{"compound": "reaction MoI2* + H* → MoI* + HI* on Si-terminated Mo3Si(110)", "method": "r2SCAN+rVV10//rev-vdW-DF2", "remark": "this method puts whole depositions too far uphill", "ΔE_rxn (species adsorbed separately) [eV]": 1.54}
{"compound": "elementary step cyclo[C(CHC)CCHCHCH]* + O* -> cyclo[C(CHC)CCCHCH]* + OH* on the Ir(111) surface", "method": "optB88-vdW//rev-vdW-DF2", "remark": "not checked against measurements", "ΔE_rxn (species adsorbed separately) [eV]": 0.57}
{"compound": "elementary step cyclo[C(CH)CHCHCHCH]* + O* -> cyclo[C(C)CHCHCHCH]* + OH* on the Rh(211) surface", "method": "r2SCAN+rVV10//rev-vdW-DF2", "remark": "not checked against measurements; the slab's lower magnetic state isn't used", "ΔE_rxn (species adsorbed separately) [eV]": -0.60}
{"compound": "amorphous Al2O3 with 7.2 OH/nm²", "system": "reaction Mo(CO)6 → Mo(CO)5* + CO at a full inhibitor layer of butylamine (bound by BuNH2 + OH* → C4H10N* + H2O; 3.6 per nm²), less one molecule per cell,, 1.11 nm² of surface per supercell", "method": "HSE06-D3(BJ)//r2SCAN+rVV10", "remark": "not checked against measurements; one patch of a glass that a learned potential made; the separated products may be too high; the slab has a lower form", "reaction energy including product desorption, relative to the separated reactants [eV]": 0.66}
{"compound": "bare Ru(0001) surface", "system": "reaction Ru(tmm)(CO)3 → Ru(tmm)(CO)2* + CO* (Ru(tmm)(CO)3 = tricarbonyl(trimethylenemethane)ruthenium) at a full inhibitor layer of N,N-dimethylaniline (bound by PhNMe2 → C8H10N* + ½ H2; 1.9 per nm²), 1.57 nm² of surface per supercell", "method": "r2SCAN+rVV10", "remark": "not checked against measurements; the inhibitors move aside, over an unknown barrier", "reaction energy from the separated reactants to the adsorbed products [eV]": -1.16}
{"compound": "elementary step CHNH2* + * → CNH2* + H* on Co(0001)", "method": "r2SCAN+rVV10//rev-vdW-DF2", "remark": "not checked against measurements", "ΔE_rxn (species adsorbed separately) [eV]": -0.46}
{"compound": "hydroxylated m-ZrO2(-111) with 4.5 × 10¹⁴ bridging OH/cm²", "system": "reaction O-[C3H9Si]* + HfCl4 → O-HfCl3* + [C3H9Si]Cl at a full inhibitor layer of (dimethylamino)trimethylsilane (bound by SiMe3(NMe2) + H* → SiC3H9* + C2H7N; 3.0 per nm²), 1.33 nm² of surface per supercell", "method": "ωB97M-V//r2SCAN+rVV10", "remark": "not checked against measurements", "reaction energy from the separated reactants to the adsorbed products [eV]": -0.88, "reaction energy including product desorption, relative to the separated reactants [eV]": -0.97}
{"compound": "reaction SiH4* + F* → SiH3* + HF* on Mo/Si-terminated tetragonal MoSi2(110)", "method": "r2SCAN+rVV10//rev-vdW-DF2", "remark": "not checked against measurements", "ΔE_rxn (species adsorbed separately) [eV]": 1.02}
{"compound": "formation of cyclo[CH2CH2CH2CH2CH]* and H* from cyclo[CH2CH2CH2CH2CH2]* on the Mo(321) facet", "method": "r2SCAN+rVV10//rev-vdW-DF2", "remark": "not checked against measurements", "ΔE_rxn (species adsorbed separately) [eV]": -1.13}
{"compound": "SiH2F* → SiHF* + H* on the Si/Ti-terminated C54-TiSi2(131) surface (lattice parameters a < b < c)", "method": "r2SCAN+rVV10//rev-vdW-DF2", "remark": "not checked against measurements", "ΔE_rxn (species adsorbed separately) [eV]": 0.12}
{"compound": "hydrogen-terminated Si(001)-2×1 surface, in-plane strain +1.5% (positive = tensile)", "system": "reaction SiH2(g) + H* → SiH3* (insertion in a surface bond) at a surface Si atom, slab model with a 2.44 nm² lateral cell", "method": "r2SCAN+rVV10", "remark": "not checked against measurements; a structure isn't fully relaxed", "reaction energy ΔE, separated reactants → product [eV]": -2.98}
{"compound": "elementary step CH3O* + * → HCHO* + H* on Al3Ti(110) with Al termination", "method": "rev-vdW-DF2", "remark": "not checked against measurements", "ΔE_rxn (species adsorbed separately) [eV]": 0.85}
{"compound": "reaction CH3CH(CH2)NCHCHNCH(CH3)CH3(a) → CH3CH(CH3)NCHCHNC(CH2)CH3(a) + H(a) on δ-Ni2Si(100), Ni termination, b < a < c axis convention", "method": "RPBE//rev-vdW-DF2", "remark": "not checked against measurements", "ΔE_rxn (species adsorbed separately) [eV]": 0.00}
{"compound": "elementary step HCO* + * → CO* + H* on Ni(111)", "method": "RPBE//rev-vdW-DF2", "remark": "not checked against measurements", "ΔE_rxn (species adsorbed separately) [eV]": -1.31}
{"compound": "the reaction SiH(CH3)2* → SiHCH3* + CH3* on W(110)", "method": "rev-vdW-DF2", "remark": "not checked against measurements", "ΔE_rxn (species adsorbed separately) [eV]": -0.75}
{"compound": "amorphous Si40O70 cell representing SiOₓ at x = 1.75", "system": "reaction Si-O + H2O → Si-OH + H-O of one molecule with one Si-O bond, for one representative 1.62 Å Si–O bond, attacked Si coordinated by 4 O, leaving O by 2 Si, Si–O–Si angle 127°", "method": "r2SCAN+rVV10", "remark": "this method missed its lab check on reaction energies; the glass is a bond-switching model", "energy of the product minus that of the free molecule plus the empty glass [eV]": 0.53}
{"compound": "the reaction cyclo[C(CHCH3)CCHCHCH]* → cyclo[C(CCH3)CCHCHCH]* + H* on Ni/Si-terminated NiSi(111)", "method": "RPBE//rev-vdW-DF2", "remark": "not checked against measurements", "ΔE_rxn (species adsorbed separately) [eV]": 0.03}
{"compound": "reaction Ti(CH3CH(CH3)O)3(NH)* → Ti(CH3CH(CH3)OH)(CH3CH(CH3)O)2N* on N/Ti-terminated TiN(100)", "method": "rev-vdW-DF2", "remark": "this method puts whole depositions too far uphill", "ΔE_rxn (species adsorbed separately) [eV]": 1.47}
{"compound": "a-Si3N4 with 4.3 NH2/nm² and 4.3 NH/nm²", "system": "reaction Ru(tmm)(CO)3 → Ru(tmm)(CO)2* + CO (Ru(tmm)(CO)3 = tricarbonyl(trimethylenemethane)ruthenium) at a full inhibitor layer of acetic acid (bound by AcOH + NH2* → C2H3O2* + NH3; 4.3 per nm²), 1.16 nm² of surface per supercell", "method": "ωB97M-V//r2SCAN+rVV10", "remark": "not checked against measurements; its edge-sharing tetrahedra may be unusually reactive; one patch of a glass that a learned potential made; the slab has a lower form", "reaction energy including product desorption, relative to the separated reactants [eV]": 0.98}
{"compound": "amorphous SiO2 (OH/Si = 1/6, modeled as Si36O75H6)", "system": "reaction Si-O + HCl → Si-Cl + H-O of one molecule with one Si-O bond, for one representative 1.59 Å Si–O bond, attacked Si coordinated by 4 O, leaving O by 2 Si, Si–O–Si angle 172°", "method": "r2SCAN on r2SCAN+rVV10 geometries", "remark": "the same calculation in r2SCAN+rVV10 missed its lab check on reaction energies; the glass is a bond-switching model; the attacked bond doesn't fully break", "energy of the product minus that of the free molecule plus the empty glass [eV]": 1.38}
{"compound": "elementary step SiH2F* + * → SiH2* + F* on TaSi2(10-12) with Si termination", "method": "optB88-vdW//rev-vdW-DF2", "remark": "not checked against measurements", "ΔE_rxn (species adsorbed separately) [eV]": 0.03}
{"compound": "*AlClI3 → *AlClI2 + *I on the Al/Ir-terminated IrAl(110) facet", "method": "optB88-vdW//rev-vdW-DF2", "remark": "this method puts whole depositions too far uphill; a bond is so stretched that an adsorbate may be little more than its pieces", "ΔE_rxn (species adsorbed separately) [eV]": -0.56}
{"compound": "reaction TiCl* + H* → Ti* + HCl* on Si-terminated TiSi(210) (axes b < c < a)", "method": "rev-vdW-DF2", "remark": "this method puts whole depositions too far uphill", "ΔE_rxn (species adsorbed separately) [eV]": 2.30}
{"compound": "amorphous SiO2 with 4.1 OH/nm²", "system": "reaction O-H* + O-AlCl2* → (O)2AlCl* + HCl (later ligand exchange; following O-H* + AlCl3 → O-AlCl2* + HCl; the grafted Al is bonded to one O and one OH of the surface), slab model with a 1.45 nm² lateral cell", "method": "HSE06-D3(BJ)//r2SCAN+rVV10", "remark": "not checked against measurements; one patch of a glass that a learned potential made; other bonds change too", "reaction energy with products at infinite separation [eV]": 1.88, "E_rxn, adsorbed final state, no desorption [eV]": 0.99, "product desorption energy [eV]": 0.89}